{"compound": "Ni(CH2CHCH2)2(ad) → Ni(CH2CHCH2)(CH2CCH2)(ad) + H(ad) on Ni-terminated δ-Ni2Si(100) (axis lengths b < a < c) with Ni precoverage 22.9 nm⁻²", "system": "1.05 nm² cell", "method": "optB88-vdW//rev-vdW-DF2", "remark": "the same calculation in rev-vdW-DF2 missed its lab check on clean surfaces' barriers; close to its periodic image, so may depend on the cell's size; an adsorbed state may be short-lived; the program warned about an electronic state; only an estimate, as no saddle converged", "intrinsic activation energy of the surface step, from the adsorbed reactant [eV]": 1.10}
{"compound": "BN", "space_group": "F-43m", "system": "Be on B's site next to interstitial H, charge -1, spin 1/2, about C3v symmetry, nucleus: H with 1 Be at 1.49 Å and 3 B at 1.62 Å, part of the defect and with the most spin", "method": "PBEsol on HSE06 geometries", "remark": "this charge is never the stable one", "isotropic hyperfine constant a of the ¹H nucleus [MHz]": 1074, "axial component b of the ¹H hyperfine tensor (with A∥ = a + 2b) [MHz]": 1.06, "integrated spin magnetization in the atom's Voronoi volume [electrons]": 0.411}
{"compound": "protonolysis reaction Hf(CH3O)Cl3(g) + CH3OH(g) → Hf(CH3O)2Cl2(g) + HCl(g)", "method": "r2SCAN-D4//ωB97X-D3(BJ)", "remark": "the same calculation in ωB97M-V missed its lab check on transition metals' reaction enthalpies", "ΔrH(298 K) [kJ/mol]": 11.2}
{"compound": "Ge(100)-(2×1) with the dangling bond of each dimer atom saturated by H", "system": "band of the N-C stretch of CH2 bonded to C and N (mixed with the C-C stretch of CH3 bonded to C; the lower in wavenumber of 2 such; one mode per cell) at the reacting site after the step Ge-H* + Hf(NEtMe)4 → Ge-NEtMe* + HfH(NEtMe)3, 1.3 nm² cell", "method": "r2SCAN+rVV10", "remark": "the product may have lower forms", "mean length of the bonds involved in the stretch [Å]": 1.460, "interatomic force constant along the bond axis, from the Cartesian Hessian [eV/Å²]": 18.3, "contribution of the assigned motion to the band [%]": 33}
{"compound": "bare Ru(0001)", "system": "band of the skeletal bend at CH bonded to two C and Ru (mixed with the skeletal bend at Ru bonded to two C and 9 Ru; bend of CH bonded to two C and Ru; the higher in wavenumber of 2 such; one mode per cell) at the reacting site before the step C5H5* → C5H4* + H* (earlier: Cp is adsorbed alone), 1.0 nm² cell", "method": "rev-vdW-DF2", "remark": "such values missed their lab check in r2SCAN+rVV10", "harm. freq. [cm⁻¹]": 748}
{"compound": "hexagonal La2O3", "space_group": "P-3m1, trigonal", "system": "Hf(La)-Zr(La) pair, charge +1, spin 1/2, about Cs symmetry, nucleus: Zr with 5 O at 2.05 to 2.16 Å, part of the defect and with the most spin", "method": "r2SCAN on HSE06 geometries", "remark": "this charge is never the stable one; the sign means little, as η is near 1", "quadrupolar coupling constant of ⁹¹Zr [MHz]": 47.3}
{"compound": "wurtzite AlN", "space_group": "P63mc, hexagonal", "system": "Ca(Al)-Si(Al) pair, in its lowest form at each charge", "method": "DD-r2SCAN", "remark": "not checked against measurements", "lowest principal elastic dipole moment at charge +1 and EF = Ev (positive sign: defect expands the lattice) [eV]": 7.8, "P2 (principal elastic dipole components ordered P1 ≤ P2 ≤ P3, positive = expansive), q = +1, EF = E_VBM [eV]": 11.6, "largest elastic dipole eigenvalue at charge +1, Fermi energy at the valence-band maximum (positive if the lattice expands) [eV]": 14.8}
{"compound": "bilayer of PtSSe (S-Pt-Se from the bottom) on GaS in AbbA AbC stacking", "system": "sites lettered from the bottom, anions in capitals, strained to a common lattice", "method": "optB86b-vdW", "remark": "not checked against measurements", "electrostatic potential offset between vacuum plateaus (top minus bottom) [mV]": 639.1}
{"compound": "4-atom Zn cluster on hydroxylated α-Al2O3(0001), with 15.3 bridging OH per nm²", "system": "lowest flat-lying form", "method": "r2SCAN+rVV10", "remark": "the flat form isn't level", "minimum Zn–Zn distance within the cluster [Å]": 2.58, "shortest distance to a surface O atom [Å]": 2.24, "cluster net charge from Bader analysis [e]": 0.09, "net Hirshfeld spin moment of the cluster [μB]": 0.0, "cluster–support adhesion energy, E_adh (gas-phase cluster fixed in the adsorbed geometry as reference, positive for binding) [eV]": 1.11}
{"compound": "metal-insulator-metal stack of monoclinic (010) ZrO2 with (001) TiN electrodes and an additional oxygen dose of 5.5 × 10¹⁴ atoms/cm²", "system": "Ti atom (bonded to 1 H at 1.75 Å and 6 N at 2.12 to 2.27 Å; bonded to the added H; 4.3 Å into the electrode from the electrode's outer plane) at interstitial H (3.3 Å into the electrode from the electrode's outer plane) in a stack", "method": "r2SCAN ΔSCF", "remark": "atoms' shifts narrowly missed their lab check; one small model of the interface; a lower structure may be missing", "Ti 2p chemical shift relative to the same atom in the absence of the defect [eV]": 0.00}
{"compound": "CH3CCHC(CH3)O(ads) → CH3CCHCCH3(ads) + O(ads) on Al-terminated Ni2Al3(10-11)", "method": "RPBE//rev-vdW-DF2", "remark": "not checked against measurements", "reaction energy for separately adsorbed reactants and products [eV]": -1.37}
{"compound": "formation of SiHCl2* and Cl* from SiHCl3* on the Co/Si-terminated CoSi(100) slab with Co preadsorbed at an areal density of 20.5 nm⁻²", "system": "1.17 nm² cell", "method": "harmonic transition-state theory on RPBE//rev-vdW-DF2", "remark": "an adsorbed state may be short-lived; further bonds break past the saddle", "300 °C reverse rate constant per site at unit coverages, log10(k/s⁻¹)": -9.3}